Calculated properties

Crystal & Theory & Remark & Intramolecular C–O bond length of the adsorbed species [Å] \\
\hline
Ru(CO) adsorbed on Al/Ru-terminated RuAl(110) & rev-vdW-DF2 & some starts fell apart, so it may be short-lived & 1.25 \\